{"compound": "an In vacancy near the interface of Al2O3 on cation-terminated In0.5Ga0.5As(001)", "system": "0.3 Å into the In0.5Ga0.5As from interface 2, the lower cation-terminated (001) face of In0.5Ga0.5As against Al2O3, at a site bonded to 2 As + 3 O", "method": "HISS", "remark": "one site in one model; a metastable level in HSE06; includes a wider rearrangement of the stack; not converged with the cell's size; the same calculation in HSE06 missed its lab check", "ε(0/-1) − E_VBM, In0.5Ga0.5As [eV]": 0.05}
{"compound": "F-decorated V_P near the interface of In0.5Ga0.5As grown pseudomorphically on InP(001)", "system": "2.3 Å deep in InP, measured from interface 1", "method": "HISS", "remark": "one site in one model; a metastable level in HSE06; the same calculation in HSE06 missed its lab check", "ε(+2/+1) − E_VBM, In0.5Ga0.5As [eV]": 0.73}
{"compound": "an As vacancy near the interface of pseudomorphic In0.5Al0.5As on In0.5Ga0.5As(001)", "system": "9.5 Å into the In0.5Ga0.5As from interface 2, at a site bonded to 2 Ga + 2 In", "method": "HISS", "remark": "one site in one model; one charge is only metastable; the same calculation in HSE06 missed its lab check", "ε(+3/+1) − E_VBM, In0.5Ga0.5As [eV]": -0.11, "ε(+2/+1) − E_VBM, In0.5Ga0.5As [eV]": -0.40, "ε(+1/0) − E_VBM, In0.5Ga0.5As [eV]": 0.99}